Simulation summary

compound & symmetry & case & functional & remark & result \\
\hline
luzonite-type Ga0.75Al0.25As & - & Co replacing Ga, ordered alloy & r2SCAN & - & number of unpaired electrons in the -1 charge state 3; m_loc(Co), q = -1, PAW-sphere projection 2.24 Bohr magnetons \\
zincblende zinc telluride & - & Fe at an interstitial site & r2SCAN+rVV10 & a lower state may be missing; the guest may have taken a host atom's site & number of unpaired electrons in the 0 charge state 2; number of unpaired electrons in the -1 charge state 3; m_loc(Fe), q = 0, PAW-sphere projection 2.35 Bohr magnetons; m_loc(Fe), q = -1, PAW-sphere projection 2.60 Bohr magnetons \\
rocksalt lead selenide & - & Mo at an interstitial site & r2SCAN+rVV10 & the spin is unsure; a lower state may be missing & number of unpaired electrons in the +4 charge state 2; number of unpaired electrons in the +3 charge state 3; number of unpaired electrons in the +2 charge state 4; m_loc(Mo), q = +4, PAW-sphere projection 1.58 Bohr magnetons; m_loc(Mo), q = +3, PAW-sphere projection 2.19 Bohr magnetons; m_loc(Mo), q = +2, PAW-sphere projection 2.67 Bohr magnetons \\
InAl3P4 & P-43m & Cu on In's site, an ordered alloy & r2SCAN & the spin is unsure & number of unpaired electrons in the -1 charge state 1; number of unpaired electrons in the -2 charge state 0.0; m_loc(Cu), q = -1, PAW-sphere projection 0.29 Bohr magnetons \\